Computed values

r²SCAN+U run on Sr2NiCmO6 (Fm-3m) finished: on-site magnetic moment m_Ni = 1.30 μB, magnetic moment per Cm site = 4.79 μB, on-site magnetic moment m_O = -0.12 μB
r²SCAN run on CoIr6Pt (C2/m) finished: on-site magnetic moment m_Co = 2.03 μB
r²SCAN run on rhombohedral PbMn4S8 (R-3m, No. 166) finished: on-site magnetic moment m_Pb = 0.07 μB
r²SCAN run on tetragonal MnCo2Ni9 (P4/mmm, No. 123) finished: on-site magnetic moment m_Mn = 3.57 μB, on-site magnetic moment m_Co = 2.11 μB